First-principles data

| Formula | Space group | Case | Theory | Density of states within about 0.4 eV of the Fermi energy [states/eV per atom] |
|---|---|---|---|---|
| Ca₃Ir₂Si₄ | C2/m | point defect Sr_Ca (8-fold site), sublattice concentration 1/9 | SG4 | 0.416 |